{"formula": "VYN2", "sg": "R-3m", "case": "on the lattice of YTaN2", "xc": "HSE06", "remark": "doubtful: the cell isn't fully relaxed", "theoretical electronic band gap [eV]": 0.3}
{"formula": "Zn6SeO5", "sg": "P31m", "xc": "PBEsol", "theoretical electronic band gap [eV]": 0.7}
{"formula": "Zn6CuZr2", "sg": "P6/mmm", "xc": "PBEsol", "theoretical electronic band gap [eV]": 0.0}
{"formula": "Cu5AgSi", "sg": "P4/mmm", "xc": "HISS", "remark": "doubtful: it relaxed to a cell whose proportions differ from the given one's by over 8%", "theoretical electronic band gap [eV]": 0.0}
{"formula": "CsK2RbAu2P2", "sg": "Pm", "case": "+2% biaxial strain in the (001) plane, other dimensions held", "xc": "LDA", "theoretical electronic band gap [eV]": 0.8}
{"formula": "TbOF", "sg": "P4/nmm", "case": "on the lattice of ErOF", "xc": "r2SCAN", "theoretical electronic band gap [eV]": 0.0}
{"formula": "Sn6AuNi5", "sg": "R-3", "case": "at 8 GPa", "xc": "LDA", "theoretical electronic band gap [eV]": 0.0}
{"formula": "Sr4RuN4", "sg": "C2/c", "xc": "PBEsol", "theoretical electronic band gap [eV]": 0.0}
{"formula": "stannite Cu2CdSnS4", "sg": "I-42m", "measured": "band gap = 1.39 eV (tetragonal)", "xc": "SCAN", "theoretical electronic band gap [eV]": 0.3}
{"formula": "ZnPtLa2Si2", "sg": "P-6m2", "xc": "MS2", "theoretical electronic band gap [eV]": 0.0}
{"formula": "ordered Sc0.5In0.5N", "sg": "R-3m", "case": "at 2 GPa", "xc": "mBJ", "theoretical electronic band gap [eV]": 2.8}
{"formula": "AuAgIr2Lu4C2", "sg": "I4/mmm", "case": "+3.38% shear strain between [100] and [001]", "xc": "HISS", "theoretical electronic band gap [eV]": 0.0}